Calculated properties

crystal, space group, case, theory, density of states within about 0.2 eV of the Fermi energy [states/eV per atom], E_strained − E_unstrained [meV atom⁻¹], uniaxial stress (tension positive) [GPa]
CaYC4 (calcium yttrium carbide), Cmmm, uniaxial [001] strain of +2%, HSE06, 0.132, 2.439, 2.701